| Compound | Symmetry | System | Method | Calculated band-gap energy [eV] |
|---|---|---|---|---|
| C10H6Cl6N2O2 | P-1 | - | evGW0@PBEsol | 5.03 |
| HgZn4S3Se2 | Imm2 | -2.4% biaxial strain in the (100) plane | OFR2 | 1.06 |
| tetragonal NbSnZn2 | P4/mmm | - | optB88-vdW | 0.00 |
| monoclinic In2La2S5Se | Cm | - | optB88-vdW | 0.28 |
| trigonal CaS3Sn2 | P-3m1 | at a pressure of 1.5 GPa | HSE06 | 0.83 |
| rhombohedral Al4As4SZn | R3m | -3.6% (0001) biaxial strain | MS2 | 1.38 |
| Ba2Mg2Sb3 | C2/m | +1% uniaxial strain along [001] | LDA | 0.23 |
| MnTiCl6 | R-3 | - | PBEsol+DMFT | 2.45 |